DFT results

MnAsO4 in P2_1/c
functional: DFT-HSE06
theoretical band-gap energy: 2.89 eV

Ba3Zn in Pnma
functional: DFT-r2SCAN
average volume per atom: 50.6 Å³ per atom